Computed values

We ran r²SCAN with semicore states on a Zn atom (bonded to 5 O at 1.96 to 2.22 Å) in low-density amorphous structure of InGaZnO₄ at 5.24 grams per cubic centimetre (melt-quench model no. 3, without defects) (remark: such values missed their lab check; a learned potential made the glass) and found that its ⁶⁷Zn quadrupole coupling constant (C_Q) is 25.3 MHz.